DFT results

formula & symmetry & system & method & remark & volume [Å^3/atom] \\
\hline
ordered Mg0.5Cd0.5PtIn & P-4m2 & -2% biaxial strain in the (001) plane & HSEsol & - & 21 \\
Mg3AuAg2 & P4/mmm & - & vdW-DF & - & 19 \\
iodine monobromide (IBr) & P21/c & - & HSE06+D3(BJ) & doubtful: it relaxed to a cell whose proportions differ from the given one's by over 8% & 36 \\
zirconium tin oxide ZrSnO4 & I41/amd & - & DFT-HSE06 & - & 13 \\
ordered Al0.75In0.25Se & Pm-3m & +1.6% uniaxial strain along [110] & optB88-vdW & - & 23 \\
strontium orthogermanate (Sr2GeO4) & Ama2 & - & PBEsol+D3(BJ) & - & 15 \\
potassium calcium cadmium antimonide K2CaCdSb2 & P-4m2 & - & PET-MAD-S 1.6 (machine-learned potential) & - & 35 \\
La2TlTe & Cmcm & - & PET-MAD-S 1.6 (machine-learned potential) & - & 33 \\